{"formula": "Ti4NbNi3Ge4", "sg": "#6", "case": "neutral vacant Ni site (Va_Ni) (3-fold site), 24-atom cell, chemical potentials of the pure elements", "xc": "PET-OMat-S (machine-learned potential)", "E_f [eV]": 1.74}
{"formula": "Mn2SCl2", "sg": "C2/m", "case": "neutral Mn vacancy, 30-atom cell, from the pure elements", "xc": "r2SCAN+rVV10", "E_f [eV]": 3.27}
{"formula": "CaLaRh4In2", "sg": "#187", "case": "neutral La-on-In antisite defect (La_In), 32-atom cell, chemical potentials of the pure elements", "xc": "r2SCAN", "E_f [eV]": -0.74}
{"formula": "Sc2Ga3Al3N8", "sg": "#6", "case": "neutral vacant N site (Va_N) (next to 1 Al and 3 Sc), 32-atom cell, chemical potentials of the pure elements", "xc": "PET-OMat-S (machine-learned potential)", "E_f [eV]": 3.82}
{"formula": "Hf2TaSe6", "case": "neutral Hf-on-Ta antisite defect (Hf_Ta) in a sheet, 36-atom cell, chemical potentials of the pure elements", "xc": "PBEsol", "E_f [eV]": -1.64}
{"formula": "PdSnSe3", "sg": "C2/m", "case": "neutral Pd vacancy, 30-atom cell, from the pure elements", "xc": "PET-OMat-S (machine-learned potential)", "remark": "doubtful: it includes the strain energy of another functional's geometry", "E_f [eV]": 1.99}
{"formula": "Ag2ZnAsS4", "sg": "I-4", "case": "neutral Zn vacancy, 32-atom cell, from the pure elements", "xc": "MACE-MPA-0 (machine-learned potential)", "E_f [eV]": 1.18}
{"formula": "Ge4Si11C", "sg": "#8", "case": "neutral vacant Si site (Va_Si) (site 4 of 11), 32-atom cell, chemical potentials of the pure elements", "xc": "OFR2", "remark": "doubtful: it includes the strain energy of another functional's geometry", "E_f [eV]": 2.77}
{"formula": "Sc3Si5", "sg": "#157", "case": "neutral vacant Si site (Va_Si) (6-fold site), in the scandium-rich limit, using a cell of 24 atoms", "xc": "r2SCAN", "E_f [eV]": -0.44}
{"formula": "Ga7AlAs7Sb", "sg": "#160", "case": "neutral Sb-on-Ga antisite defect (Sb_Ga) (site 3 of 7), 48-atom cell, chemical potentials of the pure elements", "xc": "r2SCAN+rVV10", "remark": "doubtful: it includes the strain energy of another functional's geometry", "E_f [eV]": 2.65}
{"formula": "MgHgZn4Te6", "sg": "Cm", "case": "neutral Hg interstitial, 36-atom cell, from the pure elements", "xc": "HSE06", "remark": "doubtful: it includes the strain energy of another functional's geometry", "E_f [eV]": 1.45}
{"formula": "Sn2PtS5Se", "case": "neutral vacant Sn site (Va_Sn) (next to 5 S and 1 Se) in a sheet, 27-atom cell, chemical potentials of the pure elements", "xc": "optB88-vdW", "remark": "doubtful: it includes the strain energy of another functional's geometry", "E_f [eV]": 3.40}
{"formula": "Al2PAs", "sg": "#166", "case": "neutral vacant As site (Va_As), 32-atom cell, chemical potentials of the pure elements", "xc": "PBEsol+D3(BJ)", "remark": "doubtful: it includes the strain energy of another functional's geometry", "E_f [eV]": 1.55}
{"formula": "LaOs2B2", "sg": "Fddd", "case": "neutral Xe interstitial, 30-atom cell, from the pure elements", "xc": "HSE06", "remark": "doubtful: it includes the strain energy of another functional's geometry", "E_f [eV]": 9.95}
{"formula": "CdAl4P4Se", "sg": "R3m", "case": "neutral Al interstitial, 40-atom cell, from the pure elements", "xc": "r2SCAN+D3(BJ)-ATM", "remark": "doubtful: it includes the strain energy of another functional's geometry", "E_f [eV]": 3.64}
{"formula": "Y2NiAl8", "sg": "#123", "case": "neutral Al self-interstitial (Al_i), 33-atom cell, chemical potentials of the pure elements", "xc": "PBEsol", "E_f [eV]": 1.28}
{"formula": "Ti2CuAl3", "sg": "P63/mmc", "case": "neutral Ti-on-Al antisite, 36-atom cell, from the pure elements", "xc": "r2SCAN", "E_f [eV]": 1.15}
{"formula": "In2Ga2AsSb3", "sg": "#38", "case": "neutral As-on-Sb antisite defect (As_Sb) (site 1 of 2), 32-atom cell, chemical potentials of the pure elements", "xc": "PBEsol", "E_f [eV]": -0.27}
{"formula": "NbW2S3Se3", "sg": "#156", "case": "neutral vacant W site (Va_W) (site 2 of 2), 36-atom cell, chemical potentials of the pure elements", "xc": "MS-B86bl", "remark": "doubtful: it includes the strain energy of another functional's geometry", "E_f [eV]": 5.17}
{"formula": "La5ZnPb3", "sg": "P63/mcm", "case": "neutral Zn vacancy, 36-atom cell, from the pure elements", "xc": "PET-OMat-S (machine-learned potential)", "E_f [eV]": 0.51}
{"formula": "Hf8C5N3", "sg": "#166", "case": "neutral vacant Hf site (Va_Hf) (next to 4 C and 2 N), 32-atom cell, chemical potentials of the pure elements", "xc": "HSE06", "remark": "doubtful: it includes the strain energy of another functional's geometry", "E_f [eV]": 6.98}
{"formula": "La5Pb3Se", "sg": "#193", "case": "neutral vacant Pb site (Va_Pb), 36-atom cell, chemical potentials of the pure elements", "xc": "PBEsol", "E_f [eV]": 2.82}
{"formula": "Pd2Sn4Sb", "sg": "#166", "case": "neutral vacant Sn site (Va_Sn) (4-fold site), 28-atom cell, chemical potentials of the pure elements", "xc": "r2SCAN", "E_f [eV]": 0.67}
{"formula": "LiBa3Nb2O9", "sg": "P-3m1", "case": "neutral He interstitial, 30-atom cell, from the pure elements", "xc": "PBEsol", "remark": "doubtful: the cells may differ in a second way, such as a distortion that only some of them made, so their differences needn't come from the stated change", "E_f [eV]": 0.16}
{"formula": "MgHgS2", "sg": "#122", "case": "neutral S self-interstitial (S_i), 40-atom cell, chemical potentials of the pure elements", "xc": "PBEsol", "E_f [eV]": 1.03}
{"formula": "HfZrGe2As2", "sg": "#99", "case": "neutral vacant As site (Va_As) (5-fold site), 24-atom cell, chemical potentials of the pure elements", "xc": "HSE06", "remark": "doubtful: it includes the strain energy of another functional's geometry", "E_f [eV]": 2.38}
{"formula": "Ga6PSb5", "sg": "#6", "case": "neutral vacant Sb site (Va_Sb) (site 2 of 5), 24-atom cell, chemical potentials of the pure elements", "xc": "optB88-vdW", "remark": "doubtful: it includes the strain energy of another functional's geometry", "E_f [eV]": 2.01}
{"formula": "K2MgCoH6", "sg": "#147", "case": "neutral H self-interstitial (H_i), 30-atom cell, chemical potentials of the pure elements", "xc": "PET-OMat-S (machine-learned potential)", "E_f [eV]": -0.26}
{"formula": "Ga8PAs4Sb3", "sg": "#8", "case": "neutral vacant Sb site (Va_Sb) (site 3 of 3), 32-atom cell, chemical potentials of the pure elements", "xc": "LDA", "remark": "doubtful: it includes the strain energy of another functional's geometry", "E_f [eV]": 2.79}
{"formula": "Sr3Au2Sn2", "sg": "#12", "case": "neutral vacant Sn site (Va_Sn), 28-atom cell, chemical potentials of the pure elements", "xc": "PBEsol", "E_f [eV]": 1.45}
{"formula": "Ca2PtPd3Al4", "sg": "#115", "case": "neutral Pd-on-Pt antisite defect (Pd_Pt), 40-atom cell, chemical potentials of the pure elements", "xc": "LDA", "remark": "doubtful: it includes the strain energy of another functional's geometry", "E_f [eV]": 0.47}
{"formula": "MgZr3C2", "sg": "#194", "case": "neutral Ar interstitial (Ar_i), 36-atom cell, chemical potentials of the pure elements", "xc": "r2SCAN+D3(BJ)-ATM", "E_f [eV]": 3.38}